{"compound": "clean ruthenium (0001) surface", "system": "reaction Hf(NMe2)4 → Hf(NMe2)3* + NMe2* (Hf(NMe2)4 = tetrakis(dimethylamido)hafnium) at a full inhibitor layer of 1,3-diisopropylimidazol-2-ylidene (bound by IiPr → C9H15N2* + ½ H2; 1.9 per nm²), 1.57 nm² supercell, gas pressure 10 Pa", "method": "transition-state theory on r²SCAN+rVV10", "remark": "not checked against measurements; from a constrained structure, not a true saddle; the final products' energy is unknown; with estimated vibrations", "log10 of the net rate per site in s⁻¹ at 150 °C, for this reaction in the absence of competing ones": -52.5, "log10 of the net rate per site in s⁻¹ at 250 °C, for this reaction in the absence of competing ones": -43.8, "log10 of the net rate per site in s⁻¹ at 350 °C, for this reaction in the absence of competing ones": -37.8}
{"compound": "hydroxylated monoclinic ZrO2(-111), with 4.5 bridging OH per nm², carrying the product of Ru(dmbd)(CO)3 → Ru(dmbd)(CO)2* + CO", "system": "reaction Ru(dmbd)(CO)2* + H2 → RuH(CO)2(dmbd·H)*, 1.33 nm² supercell, gas pressure 10 Pa", "method": "transition-state theory on optB88-vdW//r²SCAN+rVV10", "remark": "not checked against measurements; an unconfirmed saddle; with estimated vibrations", "log10 of the rate constant from the adsorbed state in s⁻¹ at 250 °C": -0.4}